α-cristobalite SiO2(101) with 4.9 single silanols per nm², band of the antisymmetric deformation of CH3 bonded to N (12 modes per cell) at the reacting site after the step O-SiMe3* + Sn(NMe2)4 → O-Sn(NMe2)3* + SiMe3(NMe2) (earlier: SiMe3(NMe2) binds at O-H and loses NMe2 as HNMe2), 1.6 nm² cell; GGA-PBEsol (remark: not checked against measurements; the product may have lower forms); infrared intensity (per cell, field normal to the surface) 37 km/mol
OH-terminated amorphous InGaZnO₄ (6.9 OH nm⁻²), band of the Si-H stretch of SiH2 bonded to N and O (the lower in wavenumber of 2 such; one mode per cell) at the reacting site before the step O-SiH2(NHtBu)* + H2O → O-SiH2(OH)* + tBuNH2 (earlier: SiH2(NHtBu)2 binds at O-H and loses NHtBu as tBuNH2), cell covering 1.2 square nanometres; rev-vdW-DF2 (remark: not checked against measurements; one small patch, and a learned potential made the glass); infrared intensity (per cell, field normal to the surface) 26 km/mol
bare Si(001) slab with the (2×1) reconstruction, band of the antisymmetric Ge-H stretch of GeH2 bonded to two Ge (mixed with the Ge-H stretch of GeH2 bonded to Ge; one mode per cell) at the reacting site after the step Ge2H6(g) → Ge2H5* + H* (at the two atoms of one dimer (bare Ge and bare Ge)), cell covering 2.4 square nanometres; GGA-PBEsol (remark: not checked against measurements; the product may have lower forms); infrared intensity (per cell, field normal to the surface) 22 km/mol
bare Ru(0001), band of the skeletal bend at CH bonded to two C and Ru (mixed with the bend of CH bonded to two C and Ru; the 2nd highest in wavenumber of 4 such; one mode per cell) at the reacting site after the step RuCp2 → C10H9Ru* + H* (RuCp2 dissociates at a C-H bond of a ring), 1.0 nm² cell; GGA-PBEsol (remark: not checked against measurements; the product may have lower forms); infrared intensity (per cell, field normal to the surface) 0.0 km/mol
β-Si₃N₄(0001) with 6.0 NH₂/nm² and 6.0 NH/nm², band of the antisymmetric Si-N stretch of N bonded to two C and Si (mixed with the symmetric N-C stretch of CH3 bonded to N; one mode per cell) at the reacting site after the step N-H* + SiMe2(NMe2)2 → N-SiMe(NMe2)2* + CH4, cell covering 1.5 square nanometres; GGA-PBEsol (remark: not checked against measurements; the product may have lower forms; rough, from few k-points); infrared intensity (per cell, summed over both in-plane directions) 0.7 km/mol
hydroxylated α-Al₂O₃(0001) slab bearing 15.3 bridging OH per square nanometer of surface, band of the symmetric Al-C stretch of CH3 bonded to Al (3 modes per cell) at the reacting site after the step O-SiMe3* + Al2Me6 → O-Al2Me5* + SiMe4 (earlier: SiMe3(NMe2) binds at O-H and loses NMe2 as HNMe2), cell covering 1.4 square nanometres; r2SCAN+rVV10 (remark: not checked against measurements; the product may have lower forms; less sure, as it couples to atoms that were held); infrared intensity (per cell, field normal to the surface) 9.3 km/mol
hydroxyl-terminated monoclinic HfO₂(1̄11) with 2.3 terminal and 2.3 bridged OH per nm², band of the bend of OH bonded to Hf (one mode per cell) at the reacting site before the step O-H* + TaCl5 → O-TaCl4* + HCl, cell covering 1.3 square nanometres; rev-vdW-DF2 (remark: not checked against measurements); infrared intensity (per cell, field normal to the surface) 20 km/mol
Si0.5Ge0.5(100), with OH on each dimer's Si and H on its Ge, on alternate sides of the row, band of the bend of GeH bonded to Ge and two Si (2 modes per cell) at the reacting site after the step O-H* + Hf(NMe2)4 → O-Hf(NMe2)3* + HNMe2, 1.2 nm² cell; GGA-PBEsol (remark: not checked against measurements; one random arrangement of the alloy; the product may have lower forms); infrared intensity (per cell, field normal to the surface) 0.3 km/mol